Calculated properties

| formula | space group | case | theory | remark | specific surface energy [J/m²] |
|---|---|---|---|---|---|
| MnZn2N3 | Cmc21 | (100) surface, 9.4 Å film | WC | not the ground state; doubtful: it includes the strain energy of another functional's geometry | 1.3 |